Calculated properties

With MACE-MPA-0 (machine-learned potential), we obtain for SnTbAs (P-6m2) a heat of formation of -0.51 eV/atom. With DFT (r2SCAN), we obtain for Ag2Te (Cmce) an electronic density of states near the Fermi level (within about 0.2 eV) of 0.072 states/eV per atom. With DFT-PBE, we obtain for BiCuTe2 (R3m) a cell volume per atom of 33.6 Å^3/atom. With DFT-PBE, we obtain for ordered Cd0.25Hg0.75S0.75Se0.25 (Amm2) (remark: without LO-TO splitting) a maximum zone-center phonon frequency (no LO-TO splitting) of 260 1/cm. Calculations on SnCo2 (P63/mmc) (at 6 GPa) with DFT-PBEsol yield an electronic density of states near the Fermi level (within about 0.2 eV) of 1.525 states/eV per atom, a spin polarization ratio near the Fermi energy of -52.55 % and a maximum local spin moment of 0.803 Bohr magnetons. Calculations on wilkmanite (Ni3Se4) (C2/m) (+1.5% biaxial strain in the (010) plane) with DFT-PBE yield a d_max from Ni to its first coordination shell of 2.718 angstrom and a strain along the (010) plane normal of -1.304 %. Calculations on S (P3121) with DFT-PBE yield a theoretical Eg^dir of 2.270 eV. Calculations on ordered In0.5Al0.5O (R-3m) (on the lattice of HgAlO2) with DFT-PBE yield an electronic density of states near the Fermi level (within about 0.2 eV) of 0.119 states/eV per atom.